BaCaTi2O6 (Amm2) / mBJ / directional harmonic mean hole mass ⟨1/mh*⟩⁻¹: 1.528 m_0
CaNiBr6 (R-3) / GGA-PBEsol / elastic modulus C13: 26.11 GPa / elastic modulus C33: 49.69 GPa / elastic modulus C44: 12.53 GPa / polycrystalline Poisson's ratio ν (Hill average): 0.359 / polycrystalline transverse sound velocity: 1.465 km s⁻¹ / elastic Debye temperature θD: 165.2 K
PdSnF6 (R-3m, rhombohedral) / N12 / electron band mass: 0.61 m_0
Hf4TeSe3 (Cc, monoclinic), Cc-ordered, unlike-pair fraction 38% / PET-MAD-S 1.6 (machine-learned potential) / formation energy: -1.10 eV/atom